Calculated properties

formula & space group & system & method & result \\
\hline
HfSi2O6 & C222 & -0.8% biaxial strain parallel to (100) & PBE & electron effective mass m* 0.57 m₀ \\
GaS & R3m & - & PBE+D3(BJ) & relative energy E_rel (reference: P-6m2 structure) -0.13 meV per atom \\
Si3Ge2Sn & Imm2 & -2.4% biaxial strain in the (001) plane & PBEsol & computed band gap Eg 0.00 eV \\
PbO & - & 2D sheet, +1% uniaxial strain along the shortest lattice vector & PBEsol & E_vac − E_VBM 4.69 eV \\